DFT results

We ran HSE06 on an O vacancy near the interface of amorphous Al2O3 on amorphous SiO2 (1.7 Å into the amorphous SiO2 from interface 1, at a site bonded to 2 Si) (remark: one site in one model; a metastable level; this method missed its lab check; includes rebonding) and found that its vertical transition level relative to the a-Al₂O₃ valence band maximum, q = +1 → 0 is 5.70 eV, its reorganisation energy released in charge state 0 after vertical charge transition from +1 is 3.37 eV, its vertical transition level relative to the a-Al₂O₃ valence band maximum, q = 0 → +1 is -0.09 eV, its reorganisation energy released in charge state +1 after vertical charge transition from 0 is 2.42 eV and its ΔQ between the relaxed geometries of charge states +1 and 0 is 13.1 amu^½ Å.